DFT results

WC run on (001)-oriented rock-salt HfC surface, 4.7 Å thick layer (remark: doubtful: it includes the strain energy of another functional's geometry) finished: surface energy = 2.06 J m⁻²; vs lab value: HfC (phase not stated): mean surface energy = 2.13 J/m² (1723 K, multiphase equilibrium)